DFT-HSE06 run on Hf3TiO8 (Cmmm) (remark: doubtful) finished: direction-averaged hole mass mh (harmonic mean) = 0.674 mₑ
MS-B86bl run on Sr2AuGa (R3m) finished: density of states N(E) averaged over approximately EF ± 0.2 eV = 0.745 states/eV per atom, mean Fermi speed = 3.888 10⁵ m/s